Calculated properties

We ran DFT-HSE06 on C13H8CuN7S [No. 11] and found that its calculated VBM–CBM gap is 1.4 eV.
When Mg2Pd3Al2 [No. 166] is calculated with DFT-r2SCAN, the Fermi-level density of states is 0.27 per eV per atom.